Computed values

r2SCAN meta-GGA gives Sc substituting for Ti in AlB2-type TiB2 in P6/mmm (1 in 8) a substitution energy of 0.7 eV. PBE+D3(BJ) gives a P atom occupying a S lattice site (site 3 of 4) in ordered Zr₀.₅Ti₀.₅SeS in No. 156 (substitution level 1/12) a substitution energy of 2.4 eV. SevenNet-0+D3(BJ) (machine-learned potential) predicts that a Sb atom occupying a Se lattice site in WSeTe in No. 186 (substitution level 1/8) has a substitution energy of 1.1 eV. GGA-PBE predicts that an Al atom occupying a Cd lattice site in ordered Cd₀.₅Hg₀.₅S in No. 160 (substitution level 1/7) (remark: doubtful: it includes the strain energy of another functional's geometry) has a substitution energy of -0.7 eV. SevenNet-l3i5 (machine-learned potential) gives a Fe atom occupying a Ga lattice site in a sheet of GaS (substitution level 1/18) a substitution energy of 1.4 eV. revTPSS gives a Te atom occupying an As lattice site in ordered AlP₀.₇₅As₀.₂₅ in No. 38 (-1.2% (001) epitaxial strain, dopant fraction 1/4) (remark: doubtful: it includes the strain energy of another functional's geometry) a substitution energy of 1.2 eV. r2SCAN+rVV10 gives an Al atom occupying a Sn lattice site in SnTiSe₄ in No. 156 (substitution level 1/4) (remark: doubtful: it includes the strain energy of another functional's geometry) a substitution energy of -0.8 eV. GGA-PBEsol gives a Sb atom occupying a Te lattice site (next to 3 Au and 1 In) in InAuTe₂ in No. 160 (substitution level 1/14) a substitution energy of 0.2 eV. r2SCAN+rVV10 gives P substituting for Se in Pt2S2SeTe in P3m1 (1 in 4) (remark: doubtful: it includes the strain energy of another functional's geometry) a substitution energy of 0.2 eV. r2SCAN+D3(BJ) gives an In atom occupying a Zn lattice site in ZnSnTe₂ in No. 160 (substitution level 1/7) a substitution energy of 0.5 eV. r2SCAN meta-GGA gives an In atom occupying a Sn lattice site in SnAuNi₂ in No. 123 (substitution level 1/8) (remark: doubtful: it includes the strain energy of another functional's geometry) a substitution energy of -0.3 eV. r2SCAN meta-GGA gives a C atom occupying a N lattice site in layered hexagonal ScN (substitution level 1/16) a substitution energy of 4.4 eV.